When the fcc Ir(111)/Ti-terminated rocksalt TiN(111)/fcc Ir(111) heterostructure with a TiN thickness of 7 atomic planes (layers named in order from the bottom, domain matching 16:13:16 in surface cells, strain within 0.5%, close-packed rows offset in azimuth by 14° then 14° relative to the preceding layer, one lead twinned relative to the other) is calculated with RPBE (remark: the same calculation in r2SCAN missed its lab check; an idealized interface), the work of adhesion per unit area of the upper Ir to the TiN is 4.97 J/m².
When the Ti-terminated rock-salt TiN(111) / bcc W(110) junction (listed from the bottom up, matched at 9:10 surface cells, strained by up to 0.9%, close-packed rows parallel) is calculated with r²SCAN (remark: this method missed its lab check; an idealized interface), the work of adhesion W$_{ad}$ of the TiN (lower)/W (upper) interface is 5.51 J/m².
We ran RPBE on the bcc Mo(001) / Al-terminated CsCl-type RuAl(001) junction (bottom layer first, strain at most 2.8%, close-packed rows parallel) (remark: the same calculation in r2SCAN missed its lab check; an idealized interface) and found that its W$_{adh}$, RuAl on Mo is 3.64 J/m².
We ran r²SCAN on the coincidence interface of Ir(111) with N-terminated wurtzite AlN(000-1) (4:3 lattice match, 30° rotation, strains of 1% and 1% in AlN) (remark: this method missed its lab check; an idealized interface) and found that its work of adhesion per unit area is 3.05 J/m² and its ideal work of separation, with no transfer of interfacial atoms between the faces is 4.18 J/m².
We ran RPBE on the L12 Al3Sc(111) / 3 atomic planes of N-terminated rock-salt TiN(111) / L12 Al3Sc(111) junction (stacked bottom to top, 1:4:1 surface unit cells, max. strain 2.3%, parallel close-packed directions, aligned electrodes) (remark: the same calculation in r2SCAN missed its lab check; an idealized interface) and found that its W$_{adh}$ of the upper Al$_3$Sc on TiN is 2.95 J/m².
When the fcc Cu(111) / Lu-terminated CrB-type LuSi(010) junction (listed from the bottom up, matched at 6:2 surface cells, strained by up to 3%, close-packed rows parallel) is calculated with RPBE (remark: the same calculation in r2SCAN missed its lab check; an idealized interface), the W$_{adh}$, LuSi on Cu is 1.79 J/m².
When the hcp Ru(0001) / C11b WSi2(110) junction (listed bottom to top, 3:1 surface-cell match, strain ≤ 2%, close-packed rows parallel) is calculated with GGA-PBEsol (remark: the same calculation in r2SCAN missed its lab check; an idealized interface), the W$_{adh}$, WSi$_2$ on Ru is 5.23 J/m².
When the CsCl-type RuAl(110) / Si-terminated fluorite NiSi2(111) junction (listed from the bottom up, strained by up to 1.4%, each crystal's close-packed rows turned from the last one's by 9°) is calculated with GGA-PBEsol (remark: the same calculation in r2SCAN missed its lab check; an idealized interface), the W$_{adh}$ for RuAl (bottom)/NiSi$_2$ (top) is 3.27 J/m².